{"compound": "Pb3CdSeTe3", "space_group": "Cm", "system": "(010) surface, 11.0 Å film", "method": "hybrid DFT (HSE06)", "CBM depth below vacuum [eV]": 3.84}